Crystal	Functional	Remark	Result
one Co atom adsorbed on the Cu(110) slab with an applied equibiaxial tensile strain of 3%	transition-state theory on RPBE with r2SCAN+rVV10's prefactor	not checked against measurements; the adatom is metastable, as it's lower once it enters or rearranges the surface	rate constant k_hop(25 °C) per path, easiest direction 4.3e+07 s⁻¹; rate constant k_hop(100 °C) per path, easiest direction 3.8e+08 s⁻¹; rate constant k_hop(250 °C) per path, easiest direction 4.7e+09 s⁻¹; rate constant k_hop(400 °C) per path, easiest direction 1.9e+10 s⁻¹
one Ni atom adsorbed on the W(110) slab with an applied equibiaxial tensile strain of 3%	transition-state theory on r2SCAN+rVV10	not checked against measurements	rate constant k_hop(25 °C) per path, easiest direction 5400 s⁻¹; rate constant k_hop(100 °C) per path, easiest direction 240000 s⁻¹; rate constant k_hop(250 °C) per path, easiest direction 1.8e+07 s⁻¹; rate constant k_hop(400 °C) per path, easiest direction 2e+08 s⁻¹
single V adatom on the Al(100) surface	transition-state theory on PBEsol with r2SCAN+rVV10's prefactor	the same calculation in r2SCAN+rVV10 missed its lab check on barriers	rate constant k_hop(25 °C) per path, easiest direction 0.012 s⁻¹; rate constant k_hop(100 °C) per path, easiest direction 10 s⁻¹; rate constant k_hop(250 °C) per path, easiest direction 22000 s⁻¹; rate constant k_hop(400 °C) per path, easiest direction 1.6e+06 s⁻¹
a single Au adatom on Ta(100)	transition-state theory on r2SCAN+rVV10	this method missed its lab check on barriers	rate constant k_hop(25 °C) per path, easiest direction 60 s⁻¹; rate constant k_hop(100 °C) per path, easiest direction 7200 s⁻¹; rate constant k_hop(250 °C) per path, easiest direction 1.7e+06 s⁻¹; rate constant k_hop(400 °C) per path, easiest direction 3.5e+07 s⁻¹
single Os adatom on the Rh(111) surface	transition-state theory on r2SCAN+rVV10 with PBEsol's prefactor	this method missed its lab check on barriers; functionals disagree on its spin; the slab's magnetism may be an artefact	rate constant k_hop(25 °C) per path, easiest direction 3.8e+08 s⁻¹; rate constant k_hop(100 °C) per path, easiest direction 2.3e+09 s⁻¹; rate constant k_hop(250 °C) per path, easiest direction 1.8e+10 s⁻¹; rate constant k_hop(400 °C) per path, easiest direction 5.8e+10 s⁻¹
single Bi adatom on the Ag(100) surface	transition-state theory on PBEsol with r2SCAN+rVV10's prefactor	the same calculation in r2SCAN+rVV10 missed its lab check on barriers	rate constant k_hop(25 °C) per path, easiest direction 4.4 s⁻¹; rate constant k_hop(100 °C) per path, easiest direction 930 s⁻¹; rate constant k_hop(250 °C) per path, easiest direction 420000 s⁻¹; rate constant k_hop(400 °C) per path, easiest direction 1.2e+07 s⁻¹
single In adatom on the Pd(111) surface	transition-state theory on PBEsol	the same calculation in r2SCAN+rVV10 missed its lab check on barriers	rate constant k_hop(25 °C) per path, easiest direction 2.6e+10 s⁻¹; rate constant k_hop(100 °C) per path, easiest direction 5.8e+10 s⁻¹
one Al atom adsorbed on the Au(111) slab with an applied equibiaxial tensile strain of 1.5%	transition-state theory on RPBE with r2SCAN+rVV10's prefactor	not checked against measurements; the adatom is metastable, as it's lower once it enters or rearranges the surface	rate constant k_hop(25 °C) per path, easiest direction 1.6e+11 s⁻¹
a single Rh adatom on Zr(0001)	transition-state theory on r2SCAN+rVV10 with PBEsol's prefactor	this method missed its lab check on barriers; the adatom is metastable, as it's lower once it enters or rearranges the surface; the slab's magnetism may be an artefact	rate constant k_hop(25 °C) per path, easiest direction 590000 s⁻¹; rate constant k_hop(100 °C) per path, easiest direction 1.3e+07 s⁻¹; rate constant k_hop(250 °C) per path, easiest direction 4.5e+08 s⁻¹; rate constant k_hop(400 °C) per path, easiest direction 3.2e+09 s⁻¹
single S adatom on the Ir(100) surface	transition-state theory on PBEsol with r2SCAN+rVV10's prefactor	the same calculation in r2SCAN+rVV10 missed its lab check on barriers	rate constant k_hop(25 °C) per path, easiest direction 2.9e-05 s⁻¹; rate constant k_hop(100 °C) per path, easiest direction 0.080 s⁻¹; rate constant k_hop(250 °C) per path, easiest direction 660 s⁻¹; rate constant k_hop(400 °C) per path, easiest direction 97000 s⁻¹